Computed values

Bi12WMo3Te2O36 (space group P1) | HSE06 | theoretical band-gap energy: 2.9 eV
Rb3Cu2ZnF9 (space group Cmcm) | HSE06 | theoretical band-gap energy: 4.3 eV
AgCu2TaTeSe3 (space group Cm) | r2SCAN | theoretical band-gap energy: 1.6 eV
Si4BC4P (space group R3m), start: HSE06 | GW (G0W0 from HSE06) | theoretical band-gap energy: 2.1 eV
ScCrS3 (space group P6322) | HSE06 | theoretical band-gap energy: 1.9 eV
Cd2ZnAlSi2As5Se (space group P1) | HSEsol | theoretical band-gap energy: 2.0 eV
Lu3HfTe4 (space group R-3m), treated as non-magnetic | r²SCAN+rVV10 | theoretical band-gap energy: 0.0 eV
HBO2 (space group P1) | r2SCAN | theoretical band-gap energy: 7.5 eV
cubic SrHfO3 (space group Pm-3m) | r²SCANh | theoretical band-gap energy: 5.2 eV [lab value: band gap = 6.1 eV (cubic perovskite)]
Mg3Sb2 (space group P213) | HSE06 | theoretical band-gap energy: 2.0 eV [lab value: Mg3Sb2 (hexagonal, P-3m1): band gap = 0.82 eV]
K5InSe4 (space group P21/c) | HSE06 | theoretical band-gap energy: 2.6 eV
K2SnSi3O9·H2O (space group P21/c) | r2SCAN | theoretical band-gap energy: 4.9 eV